## Ir3Mg2Zn6 [C2/m]
r2SCAN meta-GGA results
reflectance (450 nm): 44 %
reflectance (550 nm): 44 %
reflectance (633 nm): 49 %
reflectance (650 nm): 50 %

## bismuth magnesium titanate [P21/c]
r2SCAN meta-GGA results
mean Bader charge (Bi): 1.96 e
mean Bader charge (Mg): 1.76 e
mean Bader charge (Ti): 2.32 e
mean Bader charge (O): -1.34 e

## C11H21NO7 [P21]
r2SCAN+rVV10 results
energy above hull: 152 meV/atom
cohesive energy: 4.44 eV/atom
density: 1.43 g/cm³

## F6RbSrTi [Imma]
r2SCAN+U shifted to the HSE06 gap results
refractive index at long wavelengths: 1.46
electronic permittivity: 2.13
refractive index at 589 nm: 1.47
birefringence at long wavelengths: 0.031
birefringence at 589 nm: 0.032
Abbe number: 74

## Au3Bi2Ge [Imm2]
r2SCAN meta-GGA results
mean Bader basin volume (Au): 23.0 Å³
mean Bader basin volume (Ge): 16.7 Å³
mean Bader basin volume (Bi): 25.1 Å³

## As3SiZn2 [Imm2]
r2SCAN meta-GGA results
nearest neighbours (Si–As): 2.35 Å
nearest neighbours (Zn–As): 2.44 Å

## Sc5MgIr4 [P4/mmm]
r2SCAN meta-GGA results
interband ε2 (3 eV): 7.9
interband ε2 (5 eV): 18

## Ba3Ca12Mg [P4/mmm]
r2SCAN meta-GGA results
mean Bader charge (Ba): 0.62 e
mean Bader charge (Ca): 0.10 e
mean Bader charge (Mg): -3.10 e

## Au4TaZn5 [P4/mmm]
r2SCAN meta-GGA results
nearest neighbours (Au–Zn): 2.74 Å
nearest neighbours (Ta–Zn): 2.81 Å

## Cr4FeTa5 [P4/mmm]
r2SCAN meta-GGA results
net magnetic moment: 0.00 μB per atom

## BiC2InSc4 [P-6m2]
r2SCAN meta-GGA results
interband ε2 (0.5 eV): 21
interband ε2 (0.75 eV): 31
interband ε2 (1 eV): 36
interband ε2 (1.25 eV): 19
interband ε2 (1.5 eV): 13
interband ε2 (2 eV): 13

## Al4Au3Ba2Ge [P-4m2]
r2SCAN meta-GGA results
permittivity at 633 nm (ε1): -4.7
permittivity at 633 nm (ε2): 17

## Cu4NiPd5 [P4/mmm]
r2SCAN meta-GGA results
volume: 13.2 Å³ per atom

## CaY2Ni4Al2 [C2/m]
r2SCAN meta-GGA results
colour CIELAB (L*): 78
colour CIELAB (a*): 3
colour CIELAB (b*): -1
colour CIELAB (C*): 3

## Ir2Ni5V2 [P-1]
r2SCAN meta-GGA results
reflectance (450 nm): 68 %
reflectance (550 nm): 67 %
reflectance (633 nm): 66 %
reflectance (650 nm): 65 %

## Ca2Pd4Sb3Zn [P-4m2]
r2SCAN meta-GGA results
formation energy: -0.76 eV per atom